DFT-PBEsol gives tetragonal NbNi<sub>4</sub> (space group I4/m, tetragonal) an elastic constant C<sub>33</sub> of 299.8 GPa, an elastic constant C<sub>44</sub> of 118.4 GPa, a Poisson's ratio (Hill) of 0.343, an aggregate compressional wave velocity V<sub>P</sub> of 6.002 km/s, an aggregate shear-wave velocity V<sub>S</sub> of 2.938 km/s and a Debye characteristic temperature from elastic data of 433.9 K.
GW (G0W0 from PBEsol) predicts that GaBN2 (space group P-4m2) has a computed band-gap energy of 4.37 eV.